r2SCAN+rVV10 gives ScPS4 (P-1) (remark: without LO-TO splitting) a top zone-centre optical mode of 606 cm^-1. r2SCAN, for the best-conducting or the mean polarisation gives PdHg4 (Im-3m) a ħω_p of the lowest plasmon (most conductive polarisation or polarisation average) of 8.69 eV.